Relaxed structures from a DFT study of interstitial Cl near the interface of amorphous HfO2 on amorphous In3GaZn2O8

They can include metastable forms and reference structures, such as a clean host or a free molecule. Learned potentials proposed many of the starting structures, and made any amorphous part.

A periodic cell (ClGa20Hf80In60O320Zn40, charge -1), relaxed in HSE06:
521
Lattice="11 11 0 -11 11 0 0 0 26.6804" pbc="T T T"
O 4.249 5.618 0.217
Cl 6.418 7.741 0.19
In 1.733 9.243 0.256
In -9.262 9.303 0.269
O 4.343 16.761 0.275
O -6.075 11.003 0.528
O 4.481 11.312 0.471
Ga 0.857 4.063 0.75
O -7.532 8.283 0.689
O 3.534 8.283 0.674
Ga 0.825 15.083 0.725
O 5.665 10.557 0.824
O -0.442 5.409 0.899
O -0.507 16.488 0.889
In -1.347 1.833 0.988
In -1.392 12.848 0.955
O 0.409 7.814 1.114
Zn -5.984 12.845 1.111
Zn 4.861 13.148 1.128
O 0.321 18.857 1.119
O -3.996 5.319 1.445
Zn -4.081 7.459 1.447
O -3.531 9.651 1.445
O 7.738 9.671 1.524
O -3.964 16.078 1.459
O -2.122 7.348 1.556
In -1.33 9.394 1.781
O 0.78 10.236 1.897
O -10.187 10.255 1.92
O 0.514 13.677 1.942
O 1.942 16.08 1.912
In -1.175 20.416 1.868
O 0.55 2.658 1.973
O 1.969 5.041 1.98
In 3.732 6.419 2.016
In -6.209 9.533 1.992
In 3.677 17.516 2.051
In 4.526 9.46 2.247
In -2.101 5.297 2.304
Zn -3.748 11.347 2.348
Zn 7.191 11.381 2.308
Ga 0.772 6.459 2.365
In -9.218 12.016 2.418
In -2.157 16.27 2.352
Ga 0.705 17.456 2.355
O -2.077 18.436 2.376
O -1.723 11.392 2.495
O 9.296 11.463 2.547
In 1.686 12.029 2.461
O -7.476 13.172 2.465
O 3.44 13.209 2.5
Zn 7.118 8.074 2.558
O 6.261 13.232 2.609
Zn -5.032 15.021 2.556
Zn 6.01 15.159 2.568
O -5.637 7.636 2.748
O -4.702 13.132 2.658
O -1.913 3.236 2.751
O -1.905 14.196 2.796
O 5.225 7.636 2.972
O -7.858 10.427 3.093
O 2.197 7.363 3.172
O 3.03 10.484 3.221
O 2.113 18.336 3.21
Zn 3.013 3.833 3.347
Zn 2.976 14.911 3.327
O 4.614 5.003 3.47
O 4.59 16.064 3.458
O -0.447 5.908 3.642
O -5.187 10.615 3.577
O 5.768 10.649 3.604
O -0.391 16.752 3.666
In 1.509 9.147 3.84
Zn -6.594 11.939 3.837
Zn 4.394 12.036 3.846
O -0.71 9.073 3.895
In 1.643 20.19 3.86
In -0.055 3.517 4.002
Zn -3.239 13.4 4.006
Zn 7.761 13.394 3.966
In -0.072 14.547 4.028
O -0.543 20.164 4.003
O -3.086 5.62 4.219
O 0.692 1.355 4.314
O 0.627 12.373 4.321
O -3.085 16.614 4.312
In -1.052 11.106 4.565
In 9.97 11.153 4.58
In -1.696 18.362 4.57
In -5.27 6.596 4.675
In -1.765 7.362 4.679
O 7.258 8.137 4.663
In 5.683 6.501 4.761
O 1.837 3.93 4.852
O -3.732 8.061 4.9
O 1.845 14.925 4.864
O -2.984 11.654 4.976
O 8.01 11.66 4.972
In -4.352 9.901 5.382
In 6.634 9.919 5.4
O -7.475 12.347 5.474
O 3.514 12.379 5.49
O -1.227 3.684 5.671
O -3.948 14.073 5.71
O 7.048 14.073 5.669
O -1.219 14.674 5.726
Ga -2.943 4.649 5.84
O 3.824 6.836 5.828
O 3.845 17.88 5.775
O -9.108 9.109 5.914
O 1.852 9.056 5.884
Ga -2.919 15.636 5.896
In 2.579 5.205 6.316
O -4.707 5.47 6.328
In -9.429 12.324 6.264
In 1.555 12.338 6.258
In 2.597 16.243 6.283
O -6.241 9.687 6.409
O 4.739 9.671 6.4
O -4.702 16.466 6.405
O -0.259 11.074 6.544
O -1.166 18.938 6.499
O -1.129 7.96 6.552
O 10.74 11.087 6.553
Ga -7.575 8.41 6.692
Ga 3.393 8.396 6.684
Ga -6.742 11.407 6.889
Ga 4.244 11.402 6.878
Zn -5.512 14.547 6.914
Zn 5.483 14.561 6.866
Zn 0.296 9.187 7.019
In -3.369 12.418 6.982
In 7.623 12.429 6.969
Zn 0.268 20.177 6.968
O -3.523 10.353 7.244
O 7.475 10.351 7.242
O -2.235 5.349 7.441
O -5.428 12.541 7.438
O 5.567 12.539 7.415
O 0.973 5.543 7.514
O 3.813 15.194 7.53
O -2.243 16.326 7.509
O 0.993 16.557 7.504
O 3.803 4.164 7.56
In -0.484 4.004 7.699
In -0.46 15.01 7.722
Ga -1.888 7.089 7.937
O 2.709 11.339 7.854
O -8.279 11.363 7.869
Ga -1.889 18.084 7.919
O 0.851 2.338 7.95
O 0.852 13.331 7.962
O -1.928 2.3 8.098
Zn -4.537 6.003 8.143
O -1.926 13.294 8.119
Zn -4.519 16.986 8.216
O -7.993 8.088 8.501
O 2.987 8.087 8.501
In -0.668 11.577 8.591
In 10.33 11.579 8.587
O -3.483 7.584 8.748
O 7.521 7.595 8.738
O -4.652 15.014 8.839
O 6.357 15.027 8.795
O 0.525 9.748 8.913
O 0.513 20.737 8.88
Zn 1.374 6.682 9.045
Zn 1.38 17.688 9.04
In -3.961 9.7 9.132
In 7.038 9.691 9.132
O -0.645 7.028 9.293
O -0.649 18.033 9.277
Zn -5.585 12.311 9.447
Zn 5.414 12.314 9.425
Zn -8.903 13.06 9.416
Zn 2.094 13.064 9.427
In -8.375 9.952 9.48
In 2.64 9.957 9.485
In 4.344 4.432 9.593
O -6.067 10.392 9.607
O 4.945 10.395 9.603
In 4.35 15.438 9.559
O 7.283 12.186 9.748
In -2.983 3.327 9.78
O -0.994 4.249 9.81
O -5.663 6.362 9.753
O 5.335 6.363 9.791
O -1.924 10.036 9.758
O 9.07 10.043 9.753
O -3.717 12.166 9.76
In -2.971 14.318 9.786
O -0.979 15.246 9.824
O -7.012 13.442 9.935
O 3.993 13.451 9.922
O 2.685 5.642 10.225
O 2.694 16.643 10.218
Ga -0.492 8.785 10.298
Ga -0.495 19.786 10.282
O -0.564 1.231 10.527
O -0.556 12.23 10.533
In -7.229 7.364 10.634
In 3.754 7.365 10.647
Ga -1.232 5.918 10.799
O 1.247 7.883 10.776
O -8.717 11.519 10.755
O 2.297 11.526 10.758
Ga -1.229 16.923 10.793
O 1.244 18.89 10.755
In -4.022 7.058 11.021
In 6.977 7.062 11.059
O -4.433 9.066 11.138
O 6.575 9.073 11.146
O 1.636 3.021 11.197
O -3.019 5.272 11.178
O 1.64 14.023 11.199
O -3.014 16.277 11.178
O -1.869 7.67 11.346
In -2.432 11.572 11.276
In 8.556 11.579 11.271
O -1.867 18.674 11.339
O 3.481 9.154 11.549
In -0.393 3.059 11.626
O -7.527 9.143 11.552
Ga -5.906 10.127 11.572
Ga 5.101 10.132 11.574
In -0.387 14.061 11.636
O -2.496 2.703 11.788
O -2.492 13.7 11.792
Zn -10.256 11.386 11.874
Zn 0.754 11.384 11.873
In -7.453 12.947 11.966
In 3.56 12.953 11.963
O 4.023 4.077 12.119
In 2.035 4.848 12.097
O -0.184 9.683 12.094
O 4.027 15.073 12.122
In 2.043 15.852 12.088
O -0.181 20.682 12.082
O -0.142 5.249 12.173
O -5.602 11.889 12.232
O 5.408 11.892 12.232
O -0.135 16.259 12.168
O -5.749 6.803 12.45
O 5.243 6.812 12.47
In 1.33 8.312 12.809
In 1.341 19.314 12.792
Zn -2.919 4.244 12.92
Zn -2.922 15.243 12.917
O -2.96 10.667 13.019
O 8.05 10.675 13.022
In -1.89 8.788 13.109
In -1.88 19.792 13.106
O -0.206 1.515 13.165
Ga 4.964 5.156 13.225
O -0.202 12.511 13.165
Ga 4.971 16.154 13.221
O 2.249 6.478 13.445
O 2.254 17.481 13.436
O -5.833 9.855 13.64
O 5.171 9.86 13.647
O -8.41 12 13.568
O 2.596 12.001 13.564
O -4.606 15.167 13.756
O 6.397 15.161 13.757
O 1.207 3.904 13.943
O -0.344 7.551 13.926
Zn -5.198 8.028 13.925
Zn 5.805 8.034 13.939
O 1.207 14.904 13.931
O -0.335 18.557 13.916
O -3.335 7.694 14.03
O 7.669 7.691 14.017
Hf -4.652 11.409 14.187
Hf 6.352 11.412 14.194
Zn -7.641 10.368 14.345
Zn 3.36 10.37 14.347
O -1.746 4.641 14.406
Hf 0.066 5.638 14.383
O -1.743 15.636 14.397
Hf 0.067 16.643 14.371
Hf 1.171 2.04 14.688
O -8.769 8.774 14.685
O 2.231 8.774 14.693
Zn -1.22 11.738 14.713
Zn 9.775 11.735 14.712
Hf 1.179 13.044 14.68
O 4.328 5.324 14.98
O 4.335 16.326 14.978
O -5.777 12.947 15.054
O 5.224 12.947 15.057
Hf 3.105 6.965 15.377
O -10.526 10.951 15.382
O 0.476 10.951 15.379
O -2.939 11.45 15.374
O 8.06 11.439 15.383
Hf 3.104 17.968 15.371
Zn -2.695 6.725 15.517
Zn -2.701 17.729 15.517
O -6.129 7.983 15.646
O -0.575 2.431 15.686
O 4.868 7.987 15.653
O -0.564 13.434 15.683
Hf -5.162 14.918 15.723
Hf 5.839 14.916 15.723
O 1.513 5.845 15.944
O 1.513 16.84 15.932
O -5.171 10.765 16.137
O 5.829 10.77 16.147
O -8.536 13.411 16.214
O 2.471 13.417 16.206
O -0.974 16.989 16.243
O -0.972 5.983 16.258
O -7.902 10.756 16.289
O 3.098 10.759 16.291
O -3.495 13.828 16.34
O 7.505 13.82 16.347
Hf -1.735 3.905 16.407
O -4.016 5.451 16.354
Hf -1.73 14.906 16.396
O -4.032 16.464 16.354
Hf 1.358 9.749 16.65
Hf -9.639 9.747 16.653
Hf -6.659 12.243 16.807
Hf 4.34 12.247 16.811
O -3.355 7.949 17.025
O 7.642 7.955 17.026
Hf -5.193 8.937 17.159
Hf 5.805 8.942 17.166
O 2.498 7.847 17.303
Hf -3.212 11.944 17.294
Hf 7.787 11.942 17.304
O -6.3 14.404 17.302
O 4.704 14.408 17.306
O 2.491 18.846 17.291
O -0.204 8.313 17.372
O -0.207 19.315 17.368
O 0.108 4.106 17.611
O -1.529 10.699 17.643
O 0.105 15.12 17.602
Hf 0.618 6.437 17.684
O 9.468 10.698 17.65
Hf 0.62 17.442 17.669
Hf 1.986 3.326 17.898
Hf 1.982 14.332 17.888
O -2.376 4.653 18.205
O -2.378 15.667 18.188
O -1.783 2.067 18.281
Hf -3.919 6.03 18.318
Hf -1.971 8.826 18.315
O -5.056 12.278 18.277
O 5.941 12.282 18.287
O -1.782 13.078 18.259
Hf -3.924 17.034 18.321
Hf -1.971 19.826 18.316
O -5.691 7.394 18.389
O 5.299 7.393 18.385
O -6.497 9.895 18.497
O 4.495 9.897 18.505
O -3.778 10.037 18.486
O 7.217 10.04 18.503
O -9.718 10.68 18.46
O 1.279 10.683 18.455
O -7.639 12.911 18.646
O 3.352 12.919 18.642
O 2.172 5.173 18.723
O 2.169 16.177 18.715
O 0.887 2.13 19.117
O 0.88 13.136 19.1
Hf -0.525 0.562 19.228
Hf -0.528 11.573 19.215
Hf 3.577 8.145 19.303
Hf -7.403 8.155 19.325
O -5.03 15.831 19.314
O 5.983 15.827 19.318
Hf -0.967 3.665 19.432
Hf -5.748 14.002 19.39
Hf 5.245 14.007 19.399
Hf -0.972 14.684 19.418
O -0.338 5.862 19.511
O -2.653 7.194 19.471
O -0.336 16.889 19.5
O -2.668 18.208 19.484
O 1.452 7.706 19.719
O 1.473 18.72 19.721
O -0.998 9.502 19.981
Hf -5.091 10.692 20.006
Hf 5.895 10.696 20.012
Hf -8.499 11.673 20.045
Hf 2.494 11.675 20.038
O -0.984 20.499 19.973
O -4.178 13.434 20.479
O 6.808 13.433 20.499
Hf 1.517 5.773 20.623
O 3.607 6.598 20.615
Hf 1.521 16.78 20.611
O 3.621 17.589 20.606
O -1.168 1.935 20.725
O -2.301 4.487 20.724
O -8.282 9.704 20.69
O 2.714 9.693 20.678
O -6.483 12.021 20.681
O 4.51 12.05 20.666
O -1.183 12.949 20.699
O -2.306 15.518 20.701
O -5.911 9.042 20.879
O 5.096 9.019 20.867
O 0.482 3.987 21.025
O -10.351 11.18 20.987
O 0.643 11.186 20.972
O 0.468 15.009 21.011
Hf -1.713 6.33 21.118
O -6.723 14.664 21.07
O 4.281 14.702 21.087
Hf -1.71 17.354 21.123
Hf 0.7 9.088 21.161
Hf 0.7 20.079 21.159
O -3.67 10.63 21.373
O 7.293 10.628 21.41
O -8.688 12.912 21.687
O 2.29 12.934 21.658
O 0.09 6.97 21.875
O 0.106 17.995 21.868
Hf -3.495 14.458 21.971
Hf 7.486 14.462 21.989
Hf 0.344 2.137 22.069
Hf 4.41 5.46 22.121
O -2.936 7.609 22.087
Hf 0.312 13.15 22.06
O -2.969 18.611 22.117
Hf 4.426 16.52 22.154
O -4.573 16.179 22.343
O -4.568 5.196 22.359
O 2.269 5.64 22.496
Hf 3.921 9.065 22.517
O 2.288 16.635 22.484
Hf -7.079 9.142 22.552
Hf -6.829 13.14 22.595
Hf 4.136 13.189 22.568
Hf -2.764 9.528 22.659
Hf 8.156 9.52 22.712
O 1.968 8.554 22.784
O -0.751 9.405 22.788
O 1.971 19.588 22.783
O -0.823 20.414 22.79
O 4.165 11.003 22.989
O -2.134 16.351 23.038
O -2.128 5.335 23.072
O -6.816 11.051 23.085
O 4.801 7.269 23.207
O -6.199 7.359 23.205
O -4.797 13.334 23.227
O 6.163 13.338 23.246
O -2.162 2.589 23.316
O -2.098 13.606 23.269
O 4.045 4.047 23.537
O 4.062 15.085 23.565
O 0.587 0.662 23.707
O 0.531 11.715 23.662
O 0.406 3.214 23.811
Hf -3.701 6.574 23.785
Hf 1.285 6.859 23.753
O 0.428 14.258 23.792
Hf -3.726 17.544 23.782
Hf 1.411 17.877 23.756
O -3.691 8.63 24.248
O 7.198 8.632 24.302
O -2.36 10.898 24.256
O 8.574 10.888 24.327
O 3.202 12.877 24.455
Hf -1.289 15.205 24.52
Hf -1.278 4.179 24.555
O -7.722 12.912 24.556
O 3.937 9.107 24.731
Hf -0.44 10.257 24.692
Hf -3.469 12.692 24.679
Hf 7.473 12.745 24.707
Hf -0.474 21.226 24.675
O -7.172 9.184 24.772
O 0.01 16.894 24.822
O -0.067 5.87 24.885
O -4.84 11.164 24.943
O -5.226 16.71 24.943
O -5.216 5.824 24.966
O 2.759 6.284 24.978
Hf 4.041 11.095 25.039
O 2.844 17.299 25
O 6.091 11.211 25.05
O 0.571 8.438 25.204
Hf -6.869 11.118 25.215
Hf 1.153 12.888 25.231
O 0.628 19.47 25.204
Hf 1.169 1.835 25.287
Hf 4.402 7.232 25.432
O -2.976 14.516 25.442
O -2.475 17.224 25.421
O -2.974 3.521 25.518
Hf 3.867 4.123 25.517
O -2.565 6.261 25.475
Hf 3.826 15.349 25.528
Hf -6.472 7.402 25.559
O 2.182 11.031 25.934
Hf -3.662 9.877 26.056
Hf 7.414 9.989 26.11
O -0.205 0.541 26.194
O -0.396 3.099 26.217
O -1.66 9.153 26.205
O -8.69 11.197 26.212
O -0.243 11.646 26.17
O -0.407 14.186 26.201
Hf -0.844 18.1 26.2
O -1.66 20.065 26.172
O 2.156 3.449 26.285
Zn -4.267 4.726 26.319
Hf -0.942 7.111 26.325
O -5.693 14.038 26.318
O 5.281 14.213 26.309
O 2.177 14.479 26.267
Zn -4.271 15.644 26.338
O -4.93 8.299 26.533
O -3.076 11.979 26.64
O 7.977 11.97 26.654
